Calculated properties

Within RPBE//r2SCAN+rVV10, the reaction IMe → C5H7N2* + H* (by C-H scission, with the H going to the surface's N; IMe = 1,3-dimethylimidazol-2-ylidene) on TiN(100) (clean surface) (1.16 nm² cell) (remark: r2SCAN+rVV10 missed its lab check on barriers) is found to have an E$_{a}$ from the adsorbed state of 1.09 eV and a ΔE$_{TS}$ (vs. separated reactants) of 0.88 eV.
Within LDA, tetragonal (P42/nmc) Hf0.5Zr0.5O2 with La on 18.8% of the cation sites and compensating vacancies on 4.69% of the O sites (stress-free, one quasi-random Hf13Zr13La6O61 cell) (remark: the same calculation in r2SCAN+rVV10 missed its lab check; the tetragonal cell is distorted, and is tetragonal only on average; nearer to cubic than to tetragonal) is found to have a tr(ε^S)/3 (static, relative) of 31.5, a minimum principal value of the static relative permittivity tensor at fixed strain of 24.1, an intermediate principal static dielectric constant at constant strain of 27.6 and an ε$_{max}$^S (static, largest principal value) of 42.9.
Within optB88-vdW//rev-vdW-DF2, TiF adsorbed on Si-terminated C54-TiSi2(111) (remark: the same calculation in rev-vdW-DF2 missed its lab check) is found to have a formation energy E$_{f}$ with respect to solid titanium and gaseous HF and H$_{2}$ of -2.45 eV.
A C atom (bonded to 2 H, C and S) of intact adsorbed BuSH on Ru(0001)-(2×2) with 0.25 ML of O in hcp sites (coverage 0.99 per nm²) was studied in PBEsol ΔSCF on r2SCAN+rVV10 geometries (remark: not checked against measurements), where its core-level C 1s binding-energy shift (relative to C bonded to 2 H, C and S in gaseous BuSH, after adding the adsorbate-free surface's work function) equals -1.15 eV.
Within ωB97X-D3(BJ), gaseous SiBrI3 (name: bromotriiodosilane) is found to have a Hirshfeld partial charge on silicon of 0.18 e, a Hirshfeld partial charge on bromine of -0.07 e and a partial charge per I atom (Hirshfeld) of -0.04 e.
Within HSE06 on r2SCAN geometries, a Ga atom (bonded to 4 O; 3.87 Å from the defect) at interstitial H (charge -1; as H on metal; nearest metals Ga at 1.6 Å, In at 2.5 Å, In at 2.5 Å, Zn at 2.6 Å and Ga at 2.6 Å) in amorphous InGaZnO$_{4}$ with a low mass density of 5.53 g cm⁻³ (remark: such values missed their lab check; a learned potential made the glass; usually not the lowest form at this charge) is found to have a C_Q(⁷¹Ga) of 21.0 MHz.
the reaction Ti(N(CH3)2)Cl* → Ti(N(CH3)2)* + Cl* on Al-terminated γ-TiAl(110) was studied in r2SCAN+rVV10//rev-vdW-DF2 (remark: this method puts whole depositions too far uphill; the energy of spin polarization is rev-vdW-DF2's; the slab's lower magnetic state isn't used), where its reaction energy for separately adsorbed reactants and products equals 1.08 eV.
Within PBEsol (partly with r2SCAN force constants) + T-matrix and Boltzmann transport, a Re$_{Al}$ center in wurtzite AlN (neutral, 1e20 defects/cm³) (remark: the same calculation in r2SCAN missed its lab check) is found to have a mode-averaged phonon-defect scattering rate at ν = 2 THz of 11 ns⁻¹, a mode-averaged phonon-defect scattering rate at ν = 3 THz of 250 ns⁻¹, a mode-averaged phonon-defect scattering rate at ν = 4 THz of 410 ns⁻¹, a mode-averaged phonon-defect scattering rate at ν = 6 THz of 180 ns⁻¹, a mode-averaged phonon-defect scattering rate at ν = 8 THz of 120 ns⁻¹ and a mode-averaged phonon-defect scattering rate at ν = 12 THz of 100 ns⁻¹.
Migration of the Cu$_{Rh}$–V$_{Rh}$ pair in Rh [Fm$\bar{3}$m] (path: the lowest for long-range travel) was studied in RPBE (remark: a rival form or path lies close; the same calculation in PBEsol missed its lab check), where its lowest principal value of the elastic dipole difference, saddle point minus orientation-averaged ground state (positive = expansive) equals -0.7 eV, its intermediate principal value of the saddle-point elastic dipole tensor relative to the orientation-averaged ground state (positive = expansive) equals 0.5 eV and its largest eigenvalue of ΔP$_{ij}$ = P$_{ij}$(saddle) − ⟨P$_{ij}$(ground state)⟩ averaged over orientations (positive for lattice expansion) equals 9.9 eV.
Within RPBE ΔSCF on r2SCAN+rVV10 geometries, a B atom (in BH3; bonded to 3 H, and to O and Mo of the surface) of reacted B2H6 (split into B2H5 (on Mo and O) and H (on Mo)) on O(2×1)/Mo(110) with threefold-hollow adsorption at θ_O = 0.5 (coverage 0.89 per nm²) (remark: its lab check passed, but had no case like this; other products may be lower) is found to have a BE(B 1s) relative to the Fermi edge with single-line experimental calibration of 190.20 eV.
Within r2SCAN, a Zn$_{i}$ center in rutile GeO$_{2}$ [P4$_{2}$/mnm] (remark: this charge state isn't settled) is found to have a d$_{min}$(Zn–O), q = +1 of 1.84 Å.
Within r2SCAN on r2SCAN+rVV10 geometries, a surface Hf atom (bonded to 6 O, and to O of the adsorbate; 1.1 Å below the adsorbate-free surface's top heavy atom) beside the adsorbed product of the step O-Hf(NEtMe)3* + H2O → O-Hf(NEtMe)2(OH)* + HNEtMe (earlier: Hf(NEtMe)4 binds at O-H and loses NEtMe as HNEtMe) on hydroxylated monoclinic HfO2(001), with 7.6 bridging OH per nm² (coverage 0.95 per nm²) (remark: the product may have lower forms) is found to have a ground-state partial charge on Hf from Bader analysis of 2.65 e and a QTAIM charge of Hf in the presence of the core hole, including the hole's charge of 2.80 e.
Within r2SCAN, the 96 O atoms in amorphous In-Ga-Zn-O (In:Ga:Zn = 1:3:2) (defect-free, quenched sample 7) (remark: such values missed their lab check; a learned potential made the glass) is found to have a mean abs(C_Q) of O-17 over all sites of 4.27 MHz, a ⟨abs(C_Q)⟩ of ¹⁷O over the 70 sites with 3 metal–O bonds each of 4.94 MHz and a ⟨abs(C_Q)⟩ of ¹⁷O over the 25 sites with 4 metal–O bonds each of 2.34 MHz.
Within transition-state theory on optB88-vdW//r2SCAN+rVV10, the reaction Ru(CO)3(tmm·H)* + H2 → RuH(CO)3* + tmm·H2 on methylated amorphous SiO2 (a model of SiOCH), with 2.8 Si-CH3 and 1.4 OH per nm², carrying the product of O-H* + Ru(tmm)(CO)3 → O-Ru(CO)3(tmm·H)* (1.45 nm² cell, gas at 10 Pa) (remark: not checked against measurements; one patch of a glass that a learned potential made; the precursor's own reaction is doubtful; the slab may have a lower form) is found to have an Arrhenius E$_{a}$ of the reaction from the adsorbed state at 250 °C of 1.16 eV, a common logarithm of the forward reaction rate coefficient (per second, from the adsorbed state) at 250 °C of -0.8, a log10(k$_{rev}$/s⁻¹) at 250 °C of -2.5, an E$_{a}$ for desorption of the gaseous product (Arrhenius, 250 °C) of 1.41 eV, a log10 of the first-order rate constant for desorption of the gaseous product in s⁻¹ at 250 °C of 4.0 and a log10 of the reaction probability at 250 °C of -13.4.
Within PBE0-D3(BJ)//ωB97X-D3(BJ), dissociative electron attachment to gas-phase TeOBr yielding O⁻ and TeBr (remark: not checked against measurements) is found to have an E$_{th}$ (thermochemical, 0 K) of 2.12 eV.
Within PBE0-D3(BJ)//ωB97X-D3(BJ), electron-impact ion-pair formation from gas-phase Co(CO)(NO)(PF3) producing Co(NO)(PF3)⁻ and CO⁺ (remark: not checked against measurements) is found to have an E$_{th}$ (thermochemical, 0 K) of 13.96 eV.
Within transition-state theory on optB88-vdW//r2SCAN+rVV10, the reaction Hf(NMe2)4 → C8H23HfN4* + H* (by C-H scission; Hf(NMe2)4 = tetrakis(dimethylamido)hafnium) at a full inhibitor layer of aniline (bound by aniline → aniline*; 1.8 per nm²) on clean Pt(111) surface (1.67 nm² cell, gas at 10 Pa) (remark: not checked against measurements; assumes that the H is carried off; with estimated vibrations) is found to have a log10 of the net rate per site in s⁻¹ at 150 °C, ignoring competing reactions of -2.3, a log10 of the net rate per site in s⁻¹ at 250 °C, ignoring competing reactions of -3.1 and a log10 of the net rate per site in s⁻¹ at 350 °C, ignoring competing reactions of -3.5.
Within HSE06-D3//r2SCAN+rVV10, AlMe3 adsorbed on amorphous Al2O3 with 7.2 F per nm² (coverage 0.90 per nm², reacted: split into AlC2H6 (on F) and CH3 (on Al), 1 Al-C bond opened) (remark: not checked against measurements; one small patch, and a learned potential made the glass; counts from the monomer, though the vapour can be largely dimers; the surface is metastable, as it has a lower form; other products may be lower) is found to have a reactive adsorption energy from the gas (negative if exothermic) of -2.07 eV.
the transition structure for the gas-phase insertion reaction between SiBr$_{4}$ and SiH$_{2}$ to give SiH$_{2}$BrSiBr$_{3}$ (singlet path) was studied in ωB97X-D3(BJ), where its absolute value of the imaginary frequency equals 108 cm-1 and its Hirshfeld partial charge summed over the first reactant's atoms equals 0.12 e.
the gas-phase ion-pair formation e⁻ + BCl2(OtBu) → BCl(OtBu)⁺ + Cl⁻ + e⁻ was studied in r2SCAN-D4//ωB97X-D3(BJ) (remark: not checked against measurements), where its E$_{th}$ (thermochemical, 0 K) equals 7.55 eV.
Within HSE06 ΔSCF on r2SCAN+rVV10 geometries, a C atom (in C3H12HfN3; bonded to 3 H and C) of the adsorbed product of the step N-Hf(NH2)(NEtMe)2* + NH3 → N-Hf(NH2)2(NEtMe)* + HNEtMe (earlier: Hf(NEtMe)4 binds at N-H and loses NEtMe as HNEtMe, then NH3 replaces the grafted group's NEtMe with NH2, releasing HNEtMe) on β-Si$_{3}$N$_{4}$(0001) slab terminated by 6.0 NH$_{2}$ and 6.0 NH per square nanometer of surface (coverage 0.67 per nm²) (remark: its lab check passed, but had no case like this; the product may have lower forms) is found to have a C 1s BE (vs. E$_{vac}$ of the adsorbate-free surface, one-point calibration to experiment) of 288.50 eV.
An O atom (bonded to 2 Si at 1.61 Å with an angle of 158°; 5.4 Å into the amorphous SiO2 from the interface at the Si face (0001) of 4H-SiC) in a stack of SiO2 on the polar faces of 4H-SiC (model 3) was studied in HSE06 (remark: one small model of the interface), where its IAO partial charge on O in the ground state equals -0.92 e.
Within transition-state theory on HSE06-D3(BJ)//r2SCAN+rVV10, the etch step (*Si)GeCl3 + *Si-Cl → *Si-*Si + GeCl4(g), where the two that stay were already bonded before the step (GeCl4 leaving, with a neighbour's Cl; once the site has reacted with 2 Cl2; Ge in place of the reacting Si atom) on mono-Cl-terminated Si(100)-(2×1) (one Cl bonded to each dimer atom) (1.18 nm² cell) (remark: r2SCAN+rVV10 missed its lab check on barriers; includes the strain of a crowded layer) is found to have a log10(k/s⁻¹) from an intermediate at 25 °C of 4.8, a log10(k/s⁻¹) from an intermediate at 250 °C of 8.2 and a log10(k/s⁻¹) from an intermediate at 600 °C of 10.0.
Pca2₁ Hf$_{0.5}$Zr$_{0.5}$O$_{2}$ with Al on 3.12% and Ta on 3.12% of the cation sites (stress-free, one quasi-random Hf15Zr15AlTaO64 cell, uniform polarization reversal with oxygen crossing the cation planes, through Pbcm) was studied in r2SCAN (remark: the same calculation in r2SCAN+rVV10 missed its lab check; real films switch at far lower fields), where its E$_{c}$,int from the path's maximum slope, forward direction equals 15.0 MV/cm and its intrinsic coercive field for backward switching, from the steepest slope of the energy path equals 15.0 MV/cm.